When a V_B⁰ center in PtPdAgB (R3m) (28 atoms/cell) is calculated with HSE, the density of states within about 0.4 eV of the Fermi energy is 0.244 states/eV per atom.
We ran rVV10+SOC on a two-dimensional structure of NpO₂F₂ (R3̄m) (3L) and found that its net magnetic moment μ is 0.16 μ_B/atom.